Computed values

ZrTiSe2Te2, sheet / HSE06 / calculated gap between filled and empty levels 0.046 eV
NiAuIn2 in P-3m1 / BEEF-vdW / density of states within about 0.2 eV of the Fermi level 0.421 states/eV per atom / mean Fermi velocity 8.660 10⁵ m/s
Mg₆RhAg₂ intermetallic in P-3m1, No. 164 / PBEsol (remark: without LO-TO splitting) / highest zone-center phonon frequency 296 cm⁻¹
Ga₆P₄SbAs in C222, No. 21 / M06-SX / calculated widest gap near the Fermi level 1.664 eV / calculated gap between filled and empty levels 1.664 eV
Nb₃Ru₃GeSi₂ in P-62m, No. 189 / N12 / formation energy -0.73 eV per atom
CdZn₂S₂Se in R3m, No. 160, (11-20)-oriented surface, 9.8 Å film / PBEsol / surface energy 0.30 J/m²
Zr₄NiCu intermetallic in I422, No. 97, neutral Ni vacancy, 24-atom cell, from the pure elements / PBEsol / formation energy 1.94 eV
Co₂Pt₂Ni₅ intermetallic in C2/m, No. 12 / EAM (force field) / bulk modulus 198 GPa
LuTlS₂ (lutetium thallium sulfide) in R-3m, No. 166, (11-20)-oriented surface, 7.7 Å film / r2SCAN / surface energy 0.70 J/m²
Ru2NiCuAl4 in Cm, Pt substituting for Ni, 1 in 4 / PBEsol / density of states within about 0.4 eV of the Fermi level 0.358 states/eV per atom
Ti3Mo2Si3C8 in P3m1 / PET-OMAD-S (machine-learned potential) / formation energy 0.09 eV per atom
ordered In₀.₈Ga₀.₂As₀.₈Sb₀.₂ in Cm, No. 8, (010)-oriented surface, 6.5 Å film / HSE06 / calculated band gap 0.94 eV
ZrTaIr₂Si₂ (zirconium tantalum iridium silicide) in P2₁/m, No. 11, Al dopant on a Si site (9-fold site), 1 in 8 / MS0 (remark: doubtful: it includes the strain energy of another functional's geometry) / substitution energy 0.55 eV
Cs₄BeP₂ (cesium beryllium phosphide) in R-3m, No. 166 / LDA / mean electron effective mass 0.34 electron masses
β-chromic arsenate, Pb dopant on a Cr site, 1 in 8 / OFR2 / calculated gap between filled and empty levels 0.440 eV
WPd₅Cu₄ intermetallic in P4/mmm, No. 123, (110)-oriented surface, 7.9 Å film / SG4 / density of states within about 0.2 eV of the Fermi level 0.776 states/eV per atom
Hf₂ZrSnS₈ (hafnium zirconium tin sulfide) in C2/m, No. 12, free-standing 2D crystal, 3 layers / r²SCAN+D3(BJ) / calculated band gap 1.22 eV
Bi8O8Te3S in P4/mmm / r2SCAN / formation energy -0.99 eV per atom
ScHf₂Pt₂ intermetallic in P4/mbm, No. 127, Mg dopant on a Sc site, 1 in 6 / r²SCAN+SOC / substitution energy 0.19 eV
TaSn₄Se₁₀ (tantalum tin selenide) in P-3m1, No. 164, Cl dopant on a Se site (site 2 of 5), 1 in 30 / optB88-vdW / density of states within about 0.4 eV of the Fermi level 0.275 states/eV per atom
ScRhAu2 in I-4m2 / PET-OMat-S (machine-learned potential) / volume 17.1 Å³ per atom
ReFeP, (010) film, about 8 Å thick / PBEsol / net magnetic moment 0.27 μB per atom
Ta₃WS₇Se in Cm, No. 8, Sb dopant on a S site (site 2 of 7), 1 in 21 / LDA / density of states within about 0.4 eV of the Fermi level 0.508 states/eV per atom
Mg5Zn in P4/mmm, (110) surface, 4.5 Å film / rev-vdW-DF2 (remark: doubtful: it includes the strain energy of another functional's geometry) / surface energy 0.76 J/m²
Mo2RhAl in P4/mmm / PET-OMat-S (machine-learned potential) / volume 15.0 Å³ per atom
ordered Cd₀.₂Hg₀.₆Zn₀.₂Se in Imm2, No. 44, (010)-oriented surface, 8.5 Å film / PBEsol / ionization potential 5.37 eV
Hf7C2N5 in I4/mmm, Ti substituting for Hf (site 3 of 4), 7.14% Ti / rMS-RPBEl (remark: doubtful) / density of states within about 0.4 eV of the Fermi level 0.246 states/eV per atom
Zr₄Ti₂NbBi intermetallic in Amm2, No. 38 / vdW-DF3-opt2 / volume 20.7 Å³ per atom
Rh₂Au₃Zn₄ intermetallic in P-3m1, No. 164, (10-10)-oriented surface, 11.1 Å film / HSE06 / calculated band gap 0.00 eV
BaZnSe₂ (barium zinc selenide) in P4₂/m, No. 84 / PBEsol / bulk modulus 26 GPa
MoReS2Te2 in Imm2, (110) surface, 15.0 Å film / vdW-DF-cx / density of states within about 0.2 eV of the Fermi level 0.331 states/eV per atom
ScRhCuAl intermetallic in F-43m, No. 216, Pd dopant on a Rh site, 1 in 8 / r2SCAN / lattice constant a 6.204 Å / mean distance from the doped site to its 8 nearest neighbours 2.709 Å / change in volume per atom 0.440 %